First-principles data

| compound | space group | case | theory | remark | result |
|---|---|---|---|---|---|
| amorphous Ga-Zn mixed oxide with a molar Ga-to-Zn ratio of 1:1 | - | O atom (bonded to 2 Ga and 1 Zn; to 2 Ga and 2 Zn without the defect; 2.39 Å from the defect) at interstitial H (charge -1; as a hydroxyl; nearest metals Ga at 2.4 Å, Zn at 2.4 Å, Zn at 2.7 Å, Zn at 3.1 Å and Zn at 3.2 Å) | DFT (r2SCAN) | such values missed their lab check; a learned potential made the glass; metals trap two of the electrons, and in HSE06 such forms are almost never as stable as charge +1; includes a lasting rearrangement of the glass | quadrupole coupling C_Q of ¹⁷O -3.97 MHz; field-gradient asymmetry η 0.85 |
| zinc-blende Si0.5Ge0.5 | F-43m | P_Ge-H_i pair, ordered phase of the alloy, minimum-energy defect configuration at each q | hybrid DFT (HSE06) | not checked against measurements | lowest principal value of the elastic dipole (positive if it expands the crystal) (charge 0) -1.8 eV; middle principal value of the elastic dipole (positive if it expands the crystal) (charge 0) -1.8 eV; highest principal value of the elastic dipole (positive if it expands the crystal) (charge 0) 3.0 eV |
| W(110) (clean surface) | - | reaction Hf(OiPr)4 → Hf(OiPr)3* + OiPr* (Hf(OiPr)4 = tetraisopropoxohafnium) at a full inhibitor layer of aniline (bound by aniline → C6H6N* + ½ H2; 2.0 per nm²), less one molecule per cell,, in-plane cell area 1.48 nm², pressure of the gas 10 Pa | transition-state theory on r2SCAN+rVV10 | not checked against measurements; an unconfirmed saddle; with estimated vibrations | Arrhenius activation energy of the reaction from the adsorbed state (250 °C) 0.89 eV; log10 of the prefactor of the reaction from the adsorbed state in s⁻¹ (250 °C) 13.1; log10 of the rate constant of the reaction from the adsorbed state in s⁻¹ (250 °C) 4.5; log10 of the reverse rate constant in s⁻¹ (250 °C) 11.4; log10 of the forward rate per site in s⁻¹, ignoring the reverse reaction (250 °C) 3.9 |
| perovskite-type SrTiO3 co-doped on the Ti sublattice with 1 Mg and 2 Ta per 4 formula units | - | most favorable arrangement found, cell and ions relaxed, space group P1, referred to pseudo-cubic axes a ≤ b ≤ c | DFT-PBEsol | not checked against measurements | lattice constant a 3.951 Å; lattice constant b 3.956 Å; lattice constant c 3.969 Å; volume per formula unit 62.02 Å³; mean bond angle at the anions that join octahedra 165.0 degrees; largest deviation of a cell angle from 90° 0.2 degrees |
| HfO2:(Gd,Nb) in the polar Pca2₁ phase, on 6.25% and 6.25% of cation sites respectively | - | stress-free, one Hf28Gd2Nb2O64 SQS, homogeneous ferroelectric reversal along the tetragonal-mediated path | DFT-PBEsol | the same calculation in r2SCAN+rVV10 missed its lab check; probably an upper bound; real films switch at far lower fields | intrinsic coercive field from the path's steepest slope (forward) 13.9 MV/cm; intrinsic coercive field from the path's steepest slope (backward) 15.4 MV/cm |
| β-Si3N4(0001) (6.0 NH2/nm², 6.0 NH/nm²) | - | O atom (bonded to C; accepting an H bond from N, accepting an H bond from O) of intact adsorbed hexafluoroacetylacetone (enol), at a coverage of 0.67/nm² | r2SCAN+rVV10 | at best metastable, as a reacted form is lower | bond length O-C 1.28 Å; hydrogen-bond length from H to its acceptor (accepted from N) 1.91 Å; hydrogen-bond length from H to its acceptor (accepted from O) 1.47 Å; height above the adsorbate-free surface's top heavy atom 2.6 Å |
| splitting of surface-bound CH2NH2 into surface-bound CH2NH and one hydrogen adatom on the molybdenum/silicon-terminated (110) face of tetragonal MoSi2 | - | - | harmonic transition-state theory on r2SCAN+rVV10//rev-vdW-DF2 | the same calculation in rev-vdW-DF2 missed its lab check on barriers | log10 of the forward rate constant in s⁻¹ (200 °C) 3.6; log10 of the forward rate constant in s⁻¹ (300 °C) 5.1; log10 of the forward rate constant in s⁻¹ (400 °C) 6.2; log10 of the backward rate constant in s⁻¹ (300 °C, per site at unit coverages) -0.8 |
| parallel bilayer of CdBr2 on InSe midway between AbbA BcA and AbbA CaB stacking | - | registry given bottom first, anions in caps, strained to a shared lattice constant a | optB86b-vdW | not checked against measurements | electrostatic potential step (vacuum above minus below) 61.3 mV |
| ionization equilibrium [CoF(H2O)5]⁺ ⇌ H⁺ + [CoF(OH)(H2O)4] in aqueous media | - | - | LC-ωPBE-D3(BJ)/SMD//B3LYP-D4 with no outer waters and a literature proton hydration energy | the same calculation in ωB97M-V/SMD missed its lab check; the method's mean absolute error on like measurements is 4.1 log units | pKa at 25 °C 13.4 |
| amorphous In-Zn oxide (In:Zn = 1:1) | - | In atom (neighbours O at 2.06, 2.16, 2.27 and 2.36 Å; H at 1.83 and 2.04 Å; nearest metal Zn at 3.38 Å; 1.83 Å from the defect) at an O vacancy holding two H (charge 0; as two H on metals; the missing O was bonded to 4 In; nearest metals In at 2.1 Å, In at 2.1 Å, In at 2.3 Å, In at 2.5 Å and In at 3.5 Å) | r2SCAN ΔSCF | not checked against measurements; a learned potential made the glass; includes a lasting rearrangement of the glass | core-level In 3d binding-energy shift (relative to its element's mean in the defect-free film) -0.02 eV |
| sinoite (disilicon dinitride oxide) | - | Al_Si-V_O pair, charge +1, atom: Al with 3 N at 1.75 to 1.76 Å, part of the defect | DFT (r2SCAN) | the vacancy's electrons may be shared out unevenly | Bader charge of Al (ground state) 2.37 e |
| loss of one Si atom from Si(OH) to give OH in the gas phase | - | - | PBE0-D3(BJ)//ωB97X-D3(BJ) | not checked against measurements | bond dissociation energy at 0 K 4.95 eV |
| bare NiAl (110) substrate | - | C atom (bonded to 2 H, O and C) of intact adsorbed EtOH, at a coverage of 1.08/nm² | PBEsol ΔSCF on r2SCAN+rVV10 geometries | not checked against measurements; the hole is probably overscreened in this small cell | core-level C 1s binding-energy shift (relative to C bonded to 2 H, O and C in gaseous EtOH, after adding the adsorbate-free surface's work function) -0.64 eV |
| YNi2Al3 | P6/mmm | r2SCAN structure | r2SCAN + SOC + Boltzmann transport with a constant mean free path | not checked against measurements | transverse orbital magnetoresistance Δρ/ρ (averaged over three axes, with field times mean free path at 100 T nm) 6.0 %; transverse orbital magnetoresistance Δρ/ρ (averaged over three axes, with field times mean free path at 1000 T nm) 100 %; longitudinal orbital magnetoresistance Δρ/ρ (averaged over three axes, with field times mean free path at 100 T nm) 2.6 %; longitudinal orbital magnetoresistance Δρ/ρ (averaged over three axes, with field times mean free path at 1000 T nm) 31 % |
| NbOsTe4 | Pmn21 | r2SCAN structure, axes a < b < c | PBEsol + Boltzmann transport with a constant mean free path | the same calculation in r2SCAN missed its lab check; without dispersion, so weakly bound layers or chains may lie too far apart; so anisotropic that a polycrystal's value can lie far from the mean | apparent carrier density from the size of the mean Hall coefficient at 295 K 0.344 ×10²² cm⁻³; Hall mobility at 295 K per nm of mean free path 3.10 cm²/(V s) |
| unimolecular dissociation pathway Rh(O2CH)3⁻ → O2CH⁻ + Rh(O2CH)2 in vacuum | - | - | ωB97M-V//ωB97X-D3(BJ) | not checked against measurements | dissociation energy at 0 K 2.02 eV |